| Formula | Symmetry | Case | Functional | Surface energy γ [J/m^2] |
|---|---|---|---|---|
| Zn5Zr4Ca | P4/mmm | (101)-oriented surface, 6.6 Å film | PET-OMat-S (machine-learned potential) | 1.4 |